When a neutral O interstitial in SrMgInAl2 [Imm2] (25-atom cell, from the pure elements) is calculated with r2SCAN+D3(BJ), the formation energy is -4.14 eV. We ran DFT-PBEsol on the neutral Li_i defect in GaBP2 [Pm] (24-atom cell, from the pure elements) and found that its formation energy is 0.72 eV. When the neutral V_Sb defect (site 2 of 3) in In4Ga2As3Sb3 [P3m1] (36-atom cell, from the pure elements) is calculated with PET-OMat-S+D3(BJ) (machine-learned potential), the formation energy is 1.22 eV. We ran DFT (r2SCAN) on the neutral Ta_W defect in ordered Ta0.5Nb0.5W0.5Mo0.5 [Cmm2] (36-atom cell, from the pure elements) and found that its formation energy is 0.02 eV. When the neutral V_O defect (next to 3 Cd, 1 Mg and 2 Zn) in ordered Mg0.25Cd0.5Zn0.25O [P2/m] (32-atom cell, from the pure elements) is calculated with SevenNet-l3i5 (machine-learned potential), the formation energy is 2.90 eV. When the neutral V_Ga defect (next to 4 Al, 6 Ga and 2 Y) in YGa4Al [Pmma] (48-atom cell, from the pure elements) is calculated with DFT-PBEsol (remark: doubtful: the cell, or its vacuum, may be too small for this result), the formation energy is 0.67 eV. We ran DFT (r2SCAN) on the neutral V_Ta defect in Ta2NbO6 [P42/mnm] (36-atom cell, from the pure elements) and found that its formation energy is 1.79 eV. When the neutral V_Ga defect (site 1 of 3) in ordered Ga0.375Al0.625P0.25As0.75 [R3m] (48-atom cell, from the pure elements) is calculated with r2SCAN+D3(BJ)-ATM (remark: doubtful), the formation energy is 3.95 eV. We ran hybrid DFT (HSE06) on a neutral Mg-on-Zn antisite in Mg5Zn [R32] (48-atom cell, Zn-rich) (remark: doubtful: it includes the strain energy of another functional's geometry) and found that its formation energy is 0.10 eV. We ran DFT-PBEsol on the neutral V_Ti defect in ordered Hf0.2Ti0.8C [I4/m] (40-atom cell, from the pure elements) and found that its formation energy is 9.12 eV. We ran MACE-MPA-0 (machine-learned potential) on the neutral V_Se defect (site 2 of 2) in Y8PSe4S3 [R-3m] (32-atom cell, from the pure elements) and found that its formation energy is 3.84 eV. When the neutral W_i defect in NbWIrO9 [P3] (36-atom cell, from the pure elements) is calculated with r2SCAN+SOC (remark: doubtful: it includes the strain energy of another functional's geometry), the formation energy is -8.03 eV.